First-principles data

compound & symmetry & theory & remark & mixing enthalpy with respect to Fm-3m PdAl2 and Fm-3m PdSn2 [meV per atom] \\
\hline
cubic Pd2Al3Sn & Pn-3m, cubic & GGA-PBEsol & doubtful & 14.85 \\